Simulation summary

With rev-vdW-DF2, we obtain for the surface step Ta(CH3)4Cl* + H* ⟶ Ta(CH3)3Cl* + CH4* on Al3Ta(110) terminated by Al (remark: a lower path, on which other bonds change too, may exist) a transition-state Ta–C bond length for the bond being broken of 2.48 angstrom, a transition-state C–H distance for the bond being formed of 1.35 angstrom, a TS imaginary mode frequency with a frozen slab (absolute value) of 706 cm^-1, a net atomic Bader charges summed over the adsorbate in the transition state of -1.70 e and a change in forward activation energy on including zero-point energy of 0.00 eV.
With rev-vdW-DF2, we obtain for the reaction TaCp(CO)* → Ta(CO)* + (Cp)* on Si-terminated TaSi2(10-12) (remark: the barrier may be too low, as DFT didn't follow the whole path; a much lower path may exist; DFT didn't follow the whole path) a transition-state Ta–C bond length for the bond being broken of 4.12 angstrom, a TS imaginary mode frequency with a frozen slab (absolute value) of 32 cm^-1, a net atomic Bader charges summed over the adsorbate in the transition state of -1.26 e and a change in forward activation energy on including zero-point energy of -0.08 eV.